DFT results

Within r²SCAN, Co5PtPdNi3 (Amm2) is found to have a ΔEf of -0.04 eV per atom.
Within PET-OMat-S+D3(BJ) (machine-learned potential), CdMgSe2 (P3m1) is found to have a volume of 27.3 Å^3/atom.
CrRh2Ge (I4/mmm) was studied in LDA, where its net magnetization equals 0.00 μ_B/atom.
Within M06-SX, C6H11NO2 (Pna2_1) (pressurized to 8 GPa) is found to have a theoretical energy band gap of 6.71 eV.
FeCoIn (I4mm) was studied in PBEsol, where its elastic tensor component C12 equals 114.9 GPa, its elastic tensor component C13 equals 125.5 GPa, its elastic tensor component C33 equals 181.6 GPa, its elastic tensor component C44 equals 88.35 GPa, its maximum site-projected spin moment equals 2.486 μ_B and its μ_orb of the most magnetic element equals 0.068 μ_B.
BeSnPAs (Cc) was studied in PET-OMAD-S (machine-learned potential), where its G_Hill equals 40.77 GPa, its Young's modulus (Voigt–Reuss–Hill average) equals 101.9 GPa, its Poisson's ratio from the Hill-averaged bulk and shear moduli equals 0.250, its vL (polycrystal) equals 5.105 km/s, its vt (polycrystal) equals 2.946 km/s and its ΘD (elastic) equals 355.0 K.
Fe7Pt (Cmmm) (-2% biaxial strain in the (010) plane) was studied in PBEsol, where its net magnetization equals 2.04 μ_B/atom.
BaSrScBiO6 (R3) was studied in LAK (remark: doubtful), where its harmonic mean of the directional hole effective masses equals 2.827 m₀.
Nb3Ru5Ni4 (Pmmm) (-2% (100) biaxial strain) was studied in r2SCAN+rVV10+SOC, where its N(E) within ~0.4 eV of EF equals 0.759 states/eV per atom, its strain energy equals 13.74 meV atom⁻¹ and its ⟨σ∥⟩ (tension positive) equals -8.533 GPa.
C4H6I2N2Zn (Cmcm) was studied in GLLB-SC, where its effective mass of electrons equals 1.12 m₀.
KHg4Bi3 (P4/mmm) (-1.5% (001) biaxial strain) was studied in HSE06, where its theoretical energy band gap equals 0.00 eV.
Within r²SCAN, NpPt2Ge2 (I4/mmm) (remark: not the ground state; doubtful: it relaxed to a cell whose proportions differ from the given one's by over 8%; without LO-TO splitting) is found to have a top zone-centre optical mode of 243 cm⁻¹.